DFT results

At the r2SCAN+SOC level, p-type carriers in Tm(OH)2Cl (P21/m) shows a Seebeck coefficient α for a doping density of 1e+18/cm³ at 300 K of 576 μV/K, a Seebeck coefficient α for a doping density of 1e+19/cm³ at 300 K of 379 μV/K, a Seebeck coefficient α for a doping density of 1e+20/cm³ at 300 K of 194 μV/K and a Seebeck coefficient α for a doping density of 1e+21/cm³ at 300 K of 67 μV/K.
According to r2SCAN+SOC, electrons as charge carriers in BiAlTeO6 (P-31c) has a Seebeck coefficient α for a doping density of 1e+18/cm³ at 300 K of -404 μV/K, a Seebeck coefficient α for a doping density of 1e+19/cm³ at 300 K of -214 μV/K, a Seebeck coefficient α for a doping density of 1e+20/cm³ at 300 K of -75 μV/K and a Seebeck coefficient α for a doping density of 1e+21/cm³ at 300 K of -48 μV/K.